HSE06 run on GeSi5 (space group P-6m2), Ga substituting for Si (site 2 of 5), 1 in 40 (remark: doubtful: it includes the strain energy of another functional's geometry) finished: substitution energy = 0.54 eV
HSEsol run on NbPd, (100)-oriented slab, about 9 Å thick (on the ordered crystal's own axes), with Hf for the outermost Nb finished: density of states within about 0.2 eV of the Fermi level = 0.508 states/eV per atom